{"formula": "Si2Ta2Zr", "sg": "No. 127", "xc": "r2SCAN", "average volume per atom [Å³ per atom]": 16.5}
{"formula": "Al2LaRh", "sg": "No. 63", "xc": "PBEsol", "mean density of states in a window of roughly ±0.2 eV centred on E_F [states/eV per atom]": 0.515, "arithmetic mean of the Voigt and Reuss shear moduli [GPa]": 37.91, "modulus of elasticity (Hill average) [GPa]": 98.81, "ν_H": 0.303, "polycrystalline longitudinal elastic wave velocity v_l [km s⁻¹]": 4.657, "v_t (polycrystal) [km s⁻¹]": 2.475}
{"formula": "ordered Cu5Hg2Al0.5Ga0.5", "sg": "No. 65", "xc": "mBEEF", "remark": "doubtful: it includes the strain energy of another functional's geometry", "formation energy [eV per atom]": 0.01}
{"formula": "FeMnTa2", "sg": "No. 123", "case": "(110) surface, 4.3 Å film", "xc": "MACE-MPA-0 (machine-learned potential)", "specific surface energy [J/m2]": 2.28}
{"formula": "IrCo3Ni2", "sg": "P3m1", "case": "(11-20) surface, 5.1 Å film", "xc": "PBEsol", "mean density of states in a window of roughly ±0.2 eV centred on E_F [states/eV per atom]": 1.438, "spin polarisation of the electronic states near the Fermi level [%]": -57.67, "maximum spin magnetic moment on a single atom [μB]": 1.969}
{"formula": "ordered PdGa0.25Al0.75", "sg": "No. 146", "case": "neutral antisite Al on the Ga sublattice, 32-atom cell, from the pure elements", "xc": "r2SCAN", "ΔE_f [eV]": -0.56}
{"formula": "Ca2H6LiTc", "sg": "No. 225", "case": "Fe replacing Tc, 1 in 4", "xc": "PBEsol+DMFT", "maximum dynamically screened moment of a d shell in the paramagnetic state [μB]": 0.803, "largest instantaneous d-shell magnetic moment [μB]": 1.425}
{"formula": "MnC6N6H8O2", "sg": "No. 12", "xc": "PBEsol+DMFT", "maximum dynamically screened moment of a d shell in the paramagnetic state [μB]": 4.790, "largest instantaneous d-shell magnetic moment [μB]": 4.812}